According to r2SCAN meta-GGA, GaAuNp in No. 194 has a ρλ along the worst axis of 28.5 ×10⁻¹⁶ Ω m².

At the r2SCAN meta-GGA level, ZrTi4Rh in C2/m shows a ρλ along the worst axis of 28.4 ×10⁻¹⁶ Ω m².